Calculated properties

- MgScY2(110) slab (P4/mmm, tetragonal), 5.0 Å slab: PET-MAD-S 1.6 (machine-learned potential) specific surface energy 0.96 J/m2
- FeMnSi2Y(100) slab (I-4m2, tetragonal), 7.7 Å slab: DFT-LDA (remark: doubtful: it includes the strain energy of another functional's geometry) specific surface energy 2.55 J/m2
- Pb2S3Sn(100) slab (Immm, orthorhombic), 6.2 Å slab: PET-OMAD-S (machine-learned potential) specific surface energy 0.62 J/m2
- SrIrSi (P4/nmm), (100) surface, 8.2 Å film: MACE-MPA-0 (machine-learned potential) specific surface energy 0.96 J/m2
- LaNiO3(010) slab (C2/c, monoclinic), 8.2 Å slab: r2SCAN meta-GGA (remark: doubtful) specific surface energy 1.28 J/m2
- InRh2Sn(100) slab (I4/mmm, tetragonal), 6.5 Å slab: SCAN+rVV10 specific surface energy 1.22 J/m2
- Rh3Ti(111) slab (Pm-3m, cubic), 8.8 Å slab: r²SCAN+SOC specific surface energy 2.30 J/m2
- O6Os2Sr(10-11) slab (P-31m, trigonal), 10.2 Å slab: HSE06 hybrid DFT (remark: doubtful: it includes the strain energy of another functional's geometry) specific surface energy 0.39 J/m2
- Co5Ni2(001) slab (C2/m, monoclinic), 10.8 Å slab: EAM (force field) specific surface energy 3.12 J/m2
- Al4Ga2La(100) slab (Cmmm, orthorhombic), 4.2 Å slab: HSE06 hybrid DFT (remark: doubtful: it includes the strain energy of another functional's geometry) specific surface energy 0.92 J/m2
- corundum-type O3V2(11-20) slab (R-3c, rhombohedral), 9.5 Å slab: r²SCAN+D3(BJ) (remark: doubtful: it includes the strain energy of another functional's geometry) specific surface energy 1.81 J/m2
- GaMgPd2Sr(100) slab (I-4m2, tetragonal), 6.3 Å slab: DFT (PBEsol) specific surface energy 1.00 J/m2
- NiPt2Y3(110) slab (P4/mmm, tetragonal), 12.1 Å slab: MACE-MPA-0 (machine-learned potential) specific surface energy 0.91 J/m2
- Co2Fe(001) slab (C2/m, monoclinic), 11.9 Å slab: r2SCAN meta-GGA (remark: doubtful: it includes the strain energy of another functional's geometry) specific surface energy 2.91 J/m2
- AsCSb2Zr4(11-20) slab (P-3m1, trigonal), 3.6 Å slab: r2SCAN meta-GGA specific surface energy 1.05 J/m2
- AlMgNbRu(110) slab (F-43m, cubic), 8.8 Å slab: DFT (PBEsol) specific surface energy 2.01 J/m2
- Pd2Se3(010) slab (Pbcn, orthorhombic), 6.5 Å slab: HSEsol (remark: doubtful: it includes the strain energy of another functional's geometry) specific surface energy 0.64 J/m2
- ScZn5Zr2(100) slab (I4/mmm, tetragonal), 6.6 Å slab: PET-MAD-S 1.6 (machine-learned potential) specific surface energy 1.57 J/m2
- Ga2InP3(100) slab (C2/m, monoclinic), 11.9 Å slab: DFT-LDA (remark: doubtful: it includes the strain energy of another functional's geometry) specific surface energy 0.93 J/m2
- Ni2P3V4(010) slab (Amm2, orthorhombic), 20.9 Å slab: MACE-MPA-0 (machine-learned potential) specific surface energy 1.89 J/m2
- La2MgO6Si(100) slab (I4/m, tetragonal), 10.7 Å slab: r2SCAN meta-GGA specific surface energy 1.30 J/m2
- CrAs2 (C2/m), (100) surface, 7.6 Å film: SevenNet-0 (machine-learned potential) specific surface energy 0.62 J/m2
- Ag4Zn2Ga5 (C2/m), (001) surface, 12.6 Å film: PET-OMAD-S (machine-learned potential) specific surface energy 0.89 J/m2
- ordered HgSe0.5Te0.5(110) slab (Pmn21, orthorhombic), 12.0 Å slab: optB88-vdW (remark: doubtful: it includes the strain energy of another functional's geometry) specific surface energy 0.49 J/m2
- Al3TiZr2(10-10) slab (P63/mmc, hexagonal), 14.0 Å slab: EAM (force field) specific surface energy 1.17 J/m2
- RhSnTe(100) slab (P21/c, monoclinic), 11.8 Å slab: DFT (PBEsol) specific surface energy 0.79 J/m2
- Ga2LaPdRh(100) slab (P4/nmm, tetragonal), 6.5 Å slab: r²SCAN+SOC specific surface energy 1.30 J/m2
- AsIn3S3(010) slab (Cm, monoclinic), 4.0 Å slab: PET-OMat-S (machine-learned potential) specific surface energy 0.24 J/m2
- IrMn5(10-10) slab (P-62m, hexagonal), 15.1 Å slab: MACE-MPA-0 (machine-learned potential) specific surface energy 2.57 J/m2
- Ir4Co (I4/m), (110) surface, 8.4 Å film: r2SCAN meta-GGA (remark: doubtful: it includes the strain energy of another functional's geometry) specific surface energy 3.21 J/m2
- Ga2PBi (I-42d), (110) surface, 8.3 Å film: PET-MAD-S 1.6 (machine-learned potential) specific surface energy 0.52 J/m2
- Cd2Th(11-20) slab (P6/mmm, hexagonal), 10.0 Å slab: BEEF-vdW (remark: doubtful: it includes the strain energy of another functional's geometry) specific surface energy 0.89 J/m2